Calculated properties

hexagonal ordered TiPdIn0.5Ga0.5 [P-6m2], substitutional Mg impurity at the Ti site, 1 out of 12 | MS1 (remark: doubtful: it includes the strain energy of another functional's geometry) | substitution energy E_sub: 0.42 eV
Na2AgP [Cmcm], Pb substituting for Na, 1 in 16 | MACE-MPA-0 (machine-learned potential) | substitution energy E_sub: 1.00 eV
tetragonal Hf2Ge [I4/mcm], substitutional Au impurity at the Hf site, 1 out of 16 | PET-OMat-S (machine-learned potential) | substitution energy E_sub: 1.76 eV
rhombohedral Li2AgTlCl6 [R3], substitutional In impurity at the Tl site, 1 out of 4 | DFT-r2SCAN | substitution energy E_sub: -2.03 eV
hexagonal Pt2Si3 [P63/mmc], substitutional Ga impurity at the Si site (6-fold site), 1 out of 24 | DFT-HSE06 | substitution energy E_sub: -0.65 eV
LaAg8Te6 [R-3], Sb substituting for Ag (7-fold site), 1 in 16 | mBEEF (remark: doubtful: it includes the strain energy of another functional's geometry) | substitution energy E_sub: 0.10 eV
tetragonal BaRh4Si4 [I4/m], substitutional Ge impurity at the Si site, 1 out of 12 | DFT-HSE06 (remark: doubtful: it includes the strain energy of another functional's geometry) | substitution energy E_sub: 0.61 eV
rhombohedral Nb6C3N [R3], substitutional Ge impurity at the C site (site 1 of 3), 1 out of 12 | r2SCAN+SOC | substitution energy E_sub: 3.54 eV